With r2SCAN meta-GGA, we obtain for KOsF8 in P4/nmm a m*_DOS (electrons) of 25 m_0, an effective density of states in the conduction band at 300 K of 3.2e+21 cm⁻³, a splitting between the lowest CB and the next like-spin CB of 0.00 eV, a mh* (DOS) of 27 m_0, a hole effective density of states (Nv) at 300 K of 3.5e+21 cm⁻³ and a ΔE to next VB (same spin) of 0.00 eV.
With r2SCAN meta-GGA, we obtain for Ag5 Cu1 F8 in I4̄ a m*_DOS (electrons) of 9.8 m_0, an effective density of states in the conduction band at 300 K of 7.7e+20 cm⁻³, a splitting between the lowest CB and the next like-spin CB of 1.02 eV, an E_CBM(opposite spin) − E_CBM of 0.92 eV, a mh of 3.9 m_0 and a mh* (DOS) of 2.7 m_0.
With r2SCAN+rVV10, we obtain for Ba1 Cl6 Hg1 K2 in R3 a m*_DOS (electrons) of 1.2 m_0, an effective density of states in the conduction band at 300 K of 3.3e+19 cm⁻³, an energy difference between the first and second conduction bands of 2.41 eV, a mh of 3.5 m_0, a mh* (DOS) of 14 m_0 and a hole effective density of states (Nv) at 300 K of 1.3e+21 cm⁻³.
With r2SCAN+rVV10, we obtain for Hg1 Mg1 Se2 in Pmn2₁ a m*_DOS (electrons) of 0.13 m_0, an effective density of states in the conduction band at 300 K of 1.1e+18 cm⁻³, an energy difference between the first and second conduction bands of 1.14 eV, a mh of 0.51 m_0, a mh* (DOS) of 0.85 m_0 and a hole effective density of states (Nv) at 300 K of 2e+19 cm⁻³.
Calculations on Gd1 Rb2 Te4 Y1 in P3̄m1 with r2SCAN+rVV10 yield a m*_DOS (electrons) of 1.1 m_0, an effective density of states in the conduction band at 300 K of 2.9e+19 cm⁻³, a splitting between the lowest CB and the next like-spin CB of 0.01 eV, a mh of 0.68 m_0, a mh* (DOS) of 1.9 m_0 and a hole effective density of states (Nv) at 300 K of 6.8e+19 cm⁻³.
Calculations on SrNb6O16 in Amm2 with r2SCAN meta-GGA yield a m*_DOS (electrons) of 1.1 m_0, an effective density of states in the conduction band at 300 K of 2.9e+19 cm⁻³, an energy difference between the first and second conduction bands of 0.12 eV, a mh of 2.9 m_0, a mh* (DOS) of 4.8 m_0 and a hole effective density of states (Nv) at 300 K of 2.7e+20 cm⁻³.
Calculations on orthorhombic S with r2SCAN+rVV10 yield a m*_DOS (electrons) of 2.7 m_0, an effective density of states in the conduction band at 300 K of 1.1e+20 cm⁻³, an energy difference between the first and second conduction bands of 0.00 eV, a mh of 1.5 m_0, a mh* (DOS) of 1.7 m_0 and a hole effective density of states (Nv) at 300 K of 5.8e+19 cm⁻³.
Calculations on Mg1 O8 V4 in Pm with r2SCAN+U yield a m*_DOS (electrons) of 3.3 m_0, an effective density of states in the conduction band at 300 K of 1.5e+20 cm⁻³, a splitting between the lowest CB and the next like-spin CB of 0.29 eV, an E_CBM(opposite spin) − E_CBM of 1.09 eV, a mh of 3.8 m_0 and a mh* (DOS) of 4.5 m_0.
With r2SCAN+U, we obtain for Ca2 Mo1 O6 Zr1 in P1̄ a m*_DOS (electrons) of 2.1 m_0, an effective density of states in the conduction band at 300 K of 7.6e+19 cm⁻³, a splitting between the lowest CB and the next like-spin CB of 0.93 eV, a mh of 5.9 m_0, a mh* (DOS) of 9.1 m_0 and a hole effective density of states (Nv) at 300 K of 6.9e+20 cm⁻³.
With r2SCAN meta-GGA, we obtain for Pm5SmN6 in C2/m a m*_DOS (electrons) of 0.40 m_0, an effective density of states in the conduction band at 300 K of 6.5e+18 cm⁻³, an energy difference between the first and second conduction bands of 1.33 eV, a mh of 0.47 m_0, a mh* (DOS) of 1.2 m_0 and a hole effective density of states (Nv) at 300 K of 3.3e+19 cm⁻³.
Calculations on Ag2PdF8 in C2/m with r2SCAN meta-GGA yield a m*_DOS (electrons) of 4.4 m_0, an effective density of states in the conduction band at 300 K of 2.3e+20 cm⁻³, a splitting between the lowest CB and the next like-spin CB of 0.09 eV, a mh of 4.6 m_0, a mh* (DOS) of 8.5 m_0 and a hole effective density of states (Nv) at 300 K of 6.3e+20 cm⁻³.
With r2SCAN meta-GGA, we obtain for F7 K2 Tl1 Zn2 in I4/mmm a m*_DOS (electrons) of 0.63 m_0, an effective density of states in the conduction band at 300 K of 1.3e+19 cm⁻³, an energy difference between the first and second conduction bands of 0.70 eV, a mh of 1.7 m_0, a mh* (DOS) of 4.5 m_0 and a hole effective density of states (Nv) at 300 K of 2.4e+20 cm⁻³.
With r2SCAN+rVV10, we obtain for Fr₂LiCmI₆ in Fm3̄m a m*_DOS (electrons) of 19 m_0, an effective density of states in the conduction band at 300 K of 2.1e+21 cm⁻³, a splitting between the lowest CB and the next like-spin CB of 0.08 eV, a mh of 1.3 m_0, a mh* (DOS) of 5.1 m_0 and a hole effective density of states (Nv) at 300 K of 2.9e+20 cm⁻³.
With r2SCAN+U, we obtain for V4O5F7 in P1 a m*_DOS (electrons) of 5.8 m_0, an effective density of states in the conduction band at 300 K of 3.5e+20 cm⁻³, a splitting between the lowest CB and the next like-spin CB of 0.10 eV, a mh of 23 m_0, a mh* (DOS) of 17 m_0 and a hole effective density of states (Nv) at 300 K of 1.8e+21 cm⁻³.
Calculations on Ag1 Cu3 F7 in P1̄ with r2SCAN meta-GGA yield a m*_DOS (electrons) of 6.5 m_0, an effective density of states in the conduction band at 300 K of 4.1e+20 cm⁻³, a splitting between the lowest CB and the next like-spin CB of 0.02 eV, a mh of 13 m_0, a mh* (DOS) of 14 m_0 and a hole effective density of states (Nv) at 300 K of 1.3e+21 cm⁻³.
Calculations on Al2 Bi2 Ga2 O9 in Pbam with r2SCAN meta-GGA yield a m*_DOS (electrons) of 0.67 m_0, an effective density of states in the conduction band at 300 K of 1.4e+19 cm⁻³, an energy difference between the first and second conduction bands of 0.80 eV, a mh of 2.3 m_0, a mh* (DOS) of 3.4 m_0 and a hole effective density of states (Nv) at 300 K of 1.6e+20 cm⁻³.